First-principles data

When an ordered substitutional alloy with Ge occupying 1/16 of the W sites in W (Im-3m) (neutral W15Ge cell of symmetry Pm-3m, in tension along [100], other stresses relaxed) is calculated with r2SCAN, the transverse strain ε_[010] under an applied tensile strain of 1% is -0.3 %, the transverse strain ε_[010] under an applied tensile strain of 2.5% is -0.7 %, the transverse strain ε_[010] under an applied tensile strain of 5% is -1.5 %, the transverse strain ε_[010] under an applied tensile strain of 7.5% is -2.2 %, the transverse strain ε_[010] under an applied tensile strain of 10% is -3.0 % and the transverse strain ε_[010] under an applied tensile strain of 12.5% is -3.9 %.